{"compound": "Hf₂S", "space_group": "P6₃/mmc, No. 194", "system": "Pd_Hf defect, 6.25% Pd doping", "method": "HSE06", "mean density of states in a window of roughly ±0.4 eV centred on EF [states/eV per atom]": 0.318}